* Sb3AgSn (space group Cm): PBE N(E) within ~0.2 eV of EF 0.531 states/eV per atom
* IrMgBa₂O₆ (space group Fm3̄m), at a pressure of 10 GPa: PBE (remark: not the ground state; doubtful: the run may have ended in a false, metastable or unconverged electronic or spin state) N(E) within ~0.2 eV of EF 0.801 states/eV per atom, largest on-site spin moment 0.000 μB
* C11b CuHf₂, +1.2% uniaxial deformation along [001]: RPBE N(E) within ~0.2 eV of EF 0.488 states/eV per atom, average Fermi velocity 4.074 10⁵ m/s
* Ru₂TaTi (space group P4/mmm), at the lattice parameters of TiWRu₂: AM05 N(E) within ~0.2 eV of EF 0.758 states/eV per atom, average Fermi velocity 4.242 10⁵ m/s
* PdPtSi₂ (space group P2₁/m), (010) plane strained biaxially by -3%, remaining dimensions unchanged: rev-vdW-DF2 N(E) within ~0.2 eV of EF 0.204 states/eV per atom
* Zr₃Hf₂CN₄ (space group I4mm), +1% uniaxial deformation along [110]: PBE N(E) within ~0.2 eV of EF 0.310 states/eV per atom, strain-induced change in total energy 1.759 meV/atom, σ_uniaxial (tensile > 0) 4.595 GPa
* In₄CN₃ (space group Pm3̄m), at the lattice parameters of Hf₄CN₃: SCAN N(E) within ~0.2 eV of EF 0.272 states/eV per atom
* TiHfN (space group Cmmm), (001) plane strained biaxially by +3%, remaining dimensions unchanged: LAK N(E) within ~0.2 eV of EF 0.433 states/eV per atom
* TlInSb2 (space group P4/mmm): PBEsol N(E) within ~0.2 eV of EF 0.480 states/eV per atom, average Fermi velocity 8.390 10⁵ m/s
* Mo₂W (space group Fmmm), +2% uniaxial deformation along [010]: PBE N(E) within ~0.2 eV of EF 0.583 states/eV per atom, strain-induced change in total energy 5.678 meV/atom, σ_uniaxial (tensile > 0) 5.941 GPa
* FeTaB (space group P6̄2m): revPBE N(E) within ~0.2 eV of EF 0.613 states/eV per atom
* CuLa₂Si (space group P4/mmm): PBE N(E) within ~0.2 eV of EF 0.766 states/eV per atom, average Fermi velocity 3.382 10⁵ m/s